First-principles data

Q: What does HSE06 give for a fluorine–tin defect pair ($\mathrm{F_{i}}$–$\mathrm{Sn_{In}}$) in bixbyite In$_2$O$_3$ (Ia-3, no. 206) (remark: Sn_In–F_i(+1) is lower with its parts further apart)?
A: The net spin magnetic moment m$_s$ at defect charge +1 is 1 Bohr magnetons.

Task: estimate the HSE06 result for a zirconium-on-potassium antisite defect in K$_2$ZrB$_2$O$_6$ (R-3m, no. 166).
Answer: charge-state transition level (0/-) referenced to the VBM 4.98 eV and charge-state transition level (0/-) under the CBM 0.32 eV